First-principles data

Crystal & Symmetry & Method & Result \\
\hline
monoclinic Sn2Au3Sb2 & Cm, no. 8 & AM05 & density of states within about 0.2 eV of the Fermi level 0.405 states/eV per atom \\
cubic InAg2Mg & Fm-3m, no. 225 & PBEsol+D3(BJ) & density of states within about 0.2 eV of the Fermi level 0.197 states/eV per atom; mean Fermi velocity 14.21 10⁵ m/s \\